{"compound": "O vacancy with added S near the interface of nitrided SiO2 on the polar faces of 4H-SiC", "system": "nitrided a-SiO2 on 4H-SiC(0001), Si face, interface 1, 0.9 Å into the SiO2", "method": "HSE06", "remark": "one site in one model; not checked against measurements", "E_bind of S (isolated-atom reference, positive = stable against loss of the atom), same charge 0 with and without the atom [eV]": 4.72, "binding energy relative to an isolated S atom (positive if bound) with the Fermi level at the 4H-SiC valence band maximum [eV]": 4.23, "S binding energy Eb (free-atom reference, positive if bound, EF at 4H-SiC midgap) [eV]": 4.72, "BE w.r.t. free S atom (positive = bound, EF at 4H-SiC CB edge) [eV]": 4.72}